Simulation summary

Within DFT-PBEsol, centrosymmetric orthorhombic (Pbcn) HfO₂ with Ba dopants on 3.12% of the metal sites and dopant-compensating vacancies on 1.56% of the O sites (lattice-matched to the polar phase's (111) plane under +3% biaxial strain, own minimum-energy orientation, cation disorder from a single Hf₃₁BaO₆₃ SQS) (remark: not checked against measurements) is found to have a shortest edge of the pseudocubic cell of 5.040 Å, a middle edge of the pseudocubic cell of 5.176 Å and a longest edge of the pseudocubic cell of 5.524 Å.

Within DFT (LDA), the antipolar Pbca polymorph of Hf₀.₅Zr₀.₅O₂ containing 6.25% yttrium in its cation sublattice and 3.12% fluorine in its anion sublattice (fully relaxed, single Hf₁₅Zr₁₅Y₂O₆₂F₂ SQS) (remark: not checked against measurements) is found to have a shortest edge of the pseudocubic cell of 4.985 Å, a middle edge of the pseudocubic cell of 5.040 Å and a longest edge of the pseudocubic cell of 5.209 Å.

Within DFT (LDA), antipolar orthorhombic (Pbca) ZrO2 with Gd on 6.25% of the cation sites and compensating vacancies on 1.56% of the O sites (clamped to the polar phase's (111) plane at +2% biaxial strain, in its own lowest orientation, one quasi-random Zr30Gd2O63 cell) (remark: not checked against measurements) is found to have a shortest edge of the pseudocubic cell of 5.059 Å, a middle edge of the pseudocubic cell of 5.101 Å and a longest edge of the pseudocubic cell of 5.252 Å.

tetragonal Hf₀.₂₅Zr₀.₇₅O₂ in P42/nmc with non-compensating O vacancies at 6.25% of the O sites (fully relaxed, single Zr₂₄Hf₈O₆₀ SQS) was studied in DFT-r2SCAN (remark: not checked against measurements), where its shortest edge of the pseudocubic cell equals 5.071 Å, its middle edge of the pseudocubic cell equals 5.081 Å and its longest edge of the pseudocubic cell equals 5.193 Å.

Within DFT (LDA), P21/c Hf₀.₅Zr₀.₅O₂ co-doped with 6.25% Y and 6.25% Gd on the cation sublattice, charge-compensated by vacancies on 3.12% of O sites (fully relaxed, single Hf₁₄Zr₁₄Y₂Gd₂O₆₂ SQS) (remark: not checked against measurements) is found to have a shortest edge of the pseudocubic cell of 5.119 Å, a middle edge of the pseudocubic cell of 5.176 Å and a longest edge of the pseudocubic cell of 5.263 Å.

Within DFT-PBEsol, tetragonal HfO₂:Ti (P42/nmc, Ti at 12.5% of cations) (lattice-matched to the polar phase's (111) plane under 0% biaxial strain, own minimum-energy orientation, cation disorder from a single Hf₂₈Ti₄O₆₄ SQS) (remark: not checked against measurements; the tetragonal cell is distorted, and is tetragonal only on average) is found to have a shortest edge of the pseudocubic cell of 5.027 Å, a middle edge of the pseudocubic cell of 5.056 Å and a longest edge of the pseudocubic cell of 5.209 Å.

Within r2SCAN+rVV10, (Y, Mo) co-doped monoclinic ZrO₂ (P21/c) with 12.5% Y and 6.25% Mo on the cation sites (fully relaxed, single Zr₂₆Y₄Mo₂O₆₄ SQS) (remark: not checked against measurements) is found to have a shortest edge of the pseudocubic cell of 5.147 Å, a middle edge of the pseudocubic cell of 5.255 Å and a longest edge of the pseudocubic cell of 5.288 Å.

Within DFT-r2SCAN, tetragonal ZrO₂ (P42/nmc) whose cation sites are 12.5% La and 6.25% Ge and whose O sites are 3.12% vacant for charge compensation (fully relaxed, single Zr₂₆La₄Ge₂O₆₂ SQS) (remark: not checked against measurements; the tetragonal cell is distorted, and is tetragonal only on average) is found to have a shortest edge of the pseudocubic cell of 5.161 Å, a middle edge of the pseudocubic cell of 5.205 Å and a longest edge of the pseudocubic cell of 5.210 Å.